Task: estimate the revPBE result for D022 GaMn3 (I4/mmm, tetragonal).
Answer: net moment 0.45 μB per atom
In the lab, GaMn3 (I4/mmm) shows a saturation moment per atom of 0.1 μB (D0_22).